DFT results

Compound	Symmetry	System	Theory	Remark	Result
PbZnTe₂	-	two-dimensional crystal, +1% biaxial strain in its plane	revPBE+D3(BJ)	doubtful	ionization energy 5.31 eV
WMoS₂Te₂	No. 6	-1.6% uniaxial strain along [010]	vdW-DF-cx	-	density of states within about 0.4 eV of the Fermi level 0.330 states/eV per atom
tin(IV) sulfide	-	two-dimensional crystal, +3% biaxial strain in its plane	LDA	-	electron affinity 5.55 eV
Mn₂OTe	No. 187	-	PBE	-	calculated band gap 0.00 eV
MgCoF4	Cmmm	-	PBEsol	-	formation energy -2.59 eV per atom
Ni₁₀Zn₃Si₃	No. 38	-	PBEsol	-	density of states within about 0.4 eV of the Fermi level 0.507 states/eV per atom
InGaAsSb	P3m1	-	PBE+D3	-	formation energy -0.21 eV per atom
MoReS2Se2	R3m	-	PBE+D3(BJ)	-	volume 18.1 Å³ per atom
CuZn₂AlSe₄	No. 121	-	PBE	-	volume 23.0 Å³ per atom
yttrium orthoaluminate	No. 167	+2.25% biaxial strain in the (0001) plane	r²SCAN	without LO-TO splitting	highest zone-center phonon 741 cm⁻¹
Sr₃HfMn₂O₉	No. 99	-	r²SCAN+rVV10	-	calculated band gap 0.00 eV
TaVO₄	No. 65	at 5 GPa	PBEsol	-	volume 10.7 Å³ per atom